{"compound": "B6N3As2P", "space_group": "P31m", "method": "PBEsol0", "remark": "doubtful: it includes the strain energy of another functional's geometry", "energy of mixing from B2NP and B2NAs in the P3m1 structure [meV/atom]": -1.247}